Calculated properties

Crystal  System  Theory  Remark  Result
a free-standing (001) film of 5 cation layers cut from non-polar orthorhombic (Pbcn) HfO2  indexed on a 4.9 × 5.7 × 5.2 Å cell, bare  one-shot HSE06 on r2SCAN+rVV10 orbitals and geometries  not checked against measurements; the k-mesh can miss a band edge  ionisation energy (mean of both faces) 7.58 eV; electron affinity (mean of both faces) 2.40 eV; computed band gap (counting any surface states) 5.18 eV
free-standing cubic (P-43m) ZrO2(111) slab with 5 cation layers  symmetry-restricted, without adsorbates  r2SCAN+rVV10  not checked against measurements; keeps its phase only while its symmetry is held; the k-mesh can miss a band edge  ionisation energy (face with the higher vacuum level) 7.04 eV; ionisation energy (face with the lower vacuum level) 6.97 eV; electron affinity (face with the higher vacuum level) 2.92 eV; electron affinity (face with the lower vacuum level) 2.85 eV; computed band gap (counting any surface states) 4.12 eV
substrate-free Hf0.5Zr0.5O2 film with a thickness of 8 cation layers, cut parallel to the (110) plane of the polar Pca21 crystal  spontaneous polarization along c, Hf/Zr/Hf/Zr plane sequence, top and bottom surfaces each with 3 HF added per 37 Å²  r2SCAN+rVV10  not checked against measurements; sensitive to the arrangement of H; the k-mesh can miss a band edge  ionisation energy (mean of both faces) 7.92 eV; electron affinity (mean of both faces) 3.22 eV; computed band gap (counting any surface states) 4.71 eV
substrate-free brookite-type TiO2 film ((100) orientation, 6 cation layers)  hkl for a 9.2 × 5.4 × 5.1 Å cell, surface substitution of 1 × (2 N for 3 O) per 28 Å² cell per side  r2SCAN+rVV10  the same calculation in HSE06 missed its lab check; the k-mesh can miss a band edge  ionisation energy (from the bulk band edge, mean of both faces) 6.70 eV